Computed values

We ran r2SCAN+rVV10 shifted to the HSE06 gap on C8H8N8O7 (P-1) and found that its refractive index in the long-wavelength limit is 1.88, its optical dielectric constant is 3.55, its real refractive index (589 nm) is 2.02, its optical anisotropy Δn in the long-wavelength limit is 0.542, its birefringence (λ = 589 nm) is 0.696 and its Abbe number is 6.4.

We ran r2SCAN+U on Gd2Cu(SO4)2(TeO3)2 (P-1) and found that its energy above hull (E_hull) is 0.0 meV atom⁻¹, its density ρ is 5.34 g/cm³ and its formation enthalpy with spin-orbit coupling is -2.056 eV atom⁻¹.

When InCmSe2 (R-3m) is calculated with r2SCAN+rVV10, the DOS effective mass m_d* of the conduction band is 1.8 m₀, the N_C (300 K) is 6e+19 cm⁻³, the separation between the lowest conduction band and the next one of the same spin is 0.18 eV, the hole effective mass m_p* is 0.31 m₀, the DOS effective mass m*_DOS (holes) is 0.35 m₀ and the N_v at 300 K is 5.2e+18 cm⁻³.

We ran r2SCAN meta-GGA on BaMn2Ga9 (P6/mmm) and found that its Ba 5d partial density of states at the Fermi level per eV per Ba atom is 0.19, its Mn 3d partial density of states at the Fermi level per eV per Mn atom is 0.96, its Ga 4s partial density of states at the Fermi level per eV per Ga atom is 0.046 and its Ga 4p partial density of states at the Fermi level per eV per Ga atom is 0.26.

When Ni3VS4 (P-43m) is calculated with r2SCAN meta-GGA, the avg. Bader vol. (Ni) is 12.8 Å3, the avg. Bader vol. (V) is 8.9 Å3 and the avg. Bader vol. (S) is 24.1 Å3.

We ran r2SCAN+U on SrLaMnTaO6 (Pc) and found that its net spin moment is 0.00 μB/atom.

We ran r2SCAN meta-GGA on Sr2PbGe2 (Cmmm) and found that its intraband plasma frequency is 4.06 eV, its √⟨v_F²⟩ is 7.38 ×10⁵ m/s, its bulk resistivity × electron mean free path is 24.3 ×10⁻¹⁶ Ω m², its ω_p,min is 3.74 eV, its plasma frequency along the direction where it is highest is 4.60 eV and its product of resistivity and electron mean free path along the most favourable axis is 20.4 ×10⁻¹⁶ Ω m².

We ran r2SCAN meta-GGA on KNa2RhH6 (P-3m1) and found that its potassium 3p occupation number per atom is 6.0, its occupied K 3p band center relative to the valence band maximum is -13.12 eV, its rhodium 4d occupation number per atom is 8.4, its occupied Rh 4d band center relative to the valence band maximum is -0.89 eV, its hydrogen 1s occupation number per atom is 1.3 and its occupied H 1s band center relative to the valence band maximum is -1.79 eV.

We ran r2SCAN meta-GGA on PdPtSi2 (P21/m) and found that its average Bader charge of Pd is -0.56 e, its average Bader charge of Pt is -1.25 e and its average Bader charge of Si is 0.90 e.

When Cs2MnBr5 (P4/mmm) is calculated with r2SCAN+U+rVV10, the DOS effective mass m_d* of the conduction band is 9.7 m₀, the N_C (300 K) is 7.6e+20 cm⁻³, the separation between the lowest conduction band and the next one of the same spin is 2.73 eV, the hole effective mass m_p* is 1.2 m₀, the DOS effective mass m*_DOS (holes) is 2.7 m₀ and the N_v at 300 K is 1.1e+20 cm⁻³.

We ran r2SCAN meta-GGA on Ni3In2Se2 (R-3m) and found that its interband imaginary permittivity ε″ at 0.5 eV is 42, its interband imaginary permittivity ε″ at 0.75 eV is 23, its interband imaginary permittivity ε″ at 1 eV is 14, its interband imaginary permittivity ε″ at 1.25 eV is 11, its interband imaginary permittivity ε″ at 1.5 eV is 11 and its interband imaginary permittivity ε″ at 2 eV is 14.

When Au2Bi (Fd-3m) is calculated with r2SCAN meta-GGA, the zz component of the Bi electric-field-gradient tensor in its principal axis system is 0.00 ×10²¹ V/m².

We ran r2SCAN+U shifted to the HSE06 gap on CeCm3(PO4)4 (Cm) and found that its direct absorption onset at α = 1 μm⁻¹ is 4.91 eV, its calculated excess of the optical onset over the energy gap is 0.41 eV, its direct absorption onset at α = 10 μm⁻¹ is 7.44 eV, its optical absorption coefficient for vertical transitions at a wavelength of 589 nm is 0.00 per μm and its ideal PCE at 0.5 μm absorber thickness (direct transitions only) is 0.0 %.

When Y6IrBr10 (P-1) is calculated with r2SCAN+rVV10, the average electron effective mass is 8.50 m₀.

When Nb2Ni9Au (P4/mmm) is calculated with r2SCAN meta-GGA, the spectral position of the reflectivity minimum is 560 nm and the dip reflectivity R_dip is 62 %.

When Ag2AlTe3 (Cc) is calculated with r2SCAN+rVV10, the ρλ along the worst axis is 48.5 ×10⁻¹⁶ Ω m².